Calculated properties

PBEsol on r2SCAN geometries run on In atom occupying an Ir site in amorphous Ir45Ta55, averaged over sites (remark: not checked against measurements; a learned potential made the glass; some hops end in hardly any well; only 2 sites gave a value; sites were chosen for an easy hop of the host's atom) finished: Em (hop into adjacent Ir vacancy) = 0.47 eV
a mean-field microkinetic model on r2SCAN+rVV10//rev-vdW-DF2 (worse than guessing on published processes) run on thermal atomic layer deposition of iridium on Ir(111) from IrCp(cod) followed by O2 and then CH3OH, doses: 10 Pa for 2 s then 100 Pa for 10 s then 100 Pa for 10 s, with 5 s purges, cod: 1,5-cyclooctadiene (remark: this model missed its lab check; the model has no sink for the precursor's carbon, so any that stays limits growth; no growth of Ir; that may be false, as this functional puts deposition too far uphill) finished: net growth per cycle (GPC) of Ir at 300 °C = 0.077 atoms/nm², net growth per cycle (GPC) of Ir at 400 °C = 0.00 atoms/nm²
optB86b-vdW on r2SCAN geometries run on WN (Pm-3m), dissolved Na, rich limits set by the pure elements or spontaneous vacancies, ignoring other compounds (remark: not checked against measurements) finished: equilibrium Ea for interstitial diffusion from the ground-state site, W-rich = 6.71 eV, equilibrium Ea for interstitial diffusion from the ground-state site, N-rich = 6.71 eV
DD-PBE0 on HSE06 geometries run on diamond cubic silicon (Fd-3m), pair made of a Mn interstitial and a substitutional Au impurity, charge +1, spin 3/2, about C3v symmetry, nucleus: Si with 4 Si at 2.33 to 2.36 Å, 6.01 Å from the atom with the most spin, mean of 3 alike (remark: may be spin-contaminated; sensitive to the k-mesh) finished: local spin population from Voronoi analysis = -0.018 electrons
DFT-HSE06 run on interstitial C near the SiO2/4H-SiC interfaces on both polar faces (model 3), 0.9 Å into the amorphous SiO2 from interface 1, the Si face, (0001), of 4H-SiC against SiO2, bonded to 1 C + 1 H at charge +2, bonded to 1 C + 1 H + 1 Si at charge -2 (remark: one site in one model; one charge is only metastable; the defect moves or rebonds away from this site; this method missed its lab check) finished: ε(0/-1) − E_VBM, 4H-SiC = 3.47 eV, 0/-1 defect level measured down from the conduction-band bottom of 4H-SiC = -0.33 eV, thermodynamic transition level ε(0/-1) relative to the valence band maximum of amorphous SiO2 = 6.02 eV, trap depth below the conduction band of amorphous SiO2, 0/-1 transition = 1.46 eV, ε(-1/-2) − E_VBM, 4H-SiC = 3.81 eV, -1/-2 defect level measured down from the conduction-band bottom of 4H-SiC = -0.68 eV
r2SCAN on HSE06 geometries run on bixbyite yttrium oxide, pair made of substitutional Si on the Y site and substitutional Ca on the Y site, charge -1, spin 1/2, on the Y site with 6 O at a mean 2.28 Å and the Y site with 6 O at a mean 2.28 Å, about C1 symmetry, nucleus: O with 4 Y at 2.23 to 2.30 Å, 4.25 Å from the atom with the most spin (remark: this charge is never the stable one; in a test radical the isotropic part was over 25% off the all-electron value) finished: isotropic ¹⁷O hyperfine constant A_iso = -19.6 MHz, electron–nuclear dipolar coupling constant T for ¹⁷O (A∥ = A_iso + 2T) = -3.98 MHz
one-shot HSE06 on r2SCAN+rVV10 orbitals and geometries run on vacuum-separated Hf0.5Zr0.5O2 (101) slab containing 6 cation planes and constructed from the tetragonal structure (space group P42/nmc), Miller indices for a 3.6 × 3.6 × 5.2 Å cell, alternating Hf and Zr planes, unpassivated, 1 Mg_Hf + 1 V_O per 45 Å² cell, dopants in the surface cation layer (remark: the same calculation in r2SCAN+rVV10 missed its lab check; the doped film is only metastable; includes the doped film's leaving its phase with the dopants in the middle) finished: E_seg relative to the middle of the film (negative means favorable) = 0.046 eV per Mg
RPBE//r2SCAN+rVV10 run on six-coordinate site of α-AlF3(01-12), reaction Al(acnac)* + 2 F* → Al vacancy + AlF2(acnac)(g) (acnac = 4-iminopent-2-en-2-olate) at a top Al atom (originally bonded to 6 F), 1.92 nm² surface cell (remark: not checked against measurements) finished: desorption energy of the volatile etch product = 2.28 eV